[r²SCAN] SrPd2Sn2 (space group P21/m): ΔHf = -0.7 eV/atom
[r²SCAN] Cu4AuAl (space group C2/m): ΔHf = -0.1 eV/atom
[r²SCAN] LiAgNp2O2Te2 (space group P-4m2): ΔHf = -2.1 eV/atom
[r²SCAN] Zr6PdAl2 (space group P-62m): ΔHf = -0.4 eV/atom
[r²SCAN] V5Cr4Fe (space group P4/mmm): ΔHf = 0.0 eV/atom
[r²SCAN] CsRb2NpF8 (space group I-4m2): ΔHf = -3.4 eV/atom
[r²SCAN] Ti2FeCoSb2 (space group P-4m2): ΔHf = -0.5 eV/atom
[r²SCAN] La2Ru3Ga9 (space group Cmcm): ΔHf = -0.6 eV/atom
[r2SCAN+rVV10] La2AsS (space group P4/mmm): ΔHf = -2.2 eV/atom
[r²SCAN] Ti4Cu2Ga5 (space group P2/m): ΔHf = -0.4 eV/atom
[r²SCAN] ordered Y3PSe0.5S1.5 (space group C2/m): ΔHf = -2.1 eV/atom
[r2SCAN+rVV10] CsMgSbCl6 (space group P312): ΔHf = -1.7 eV/atom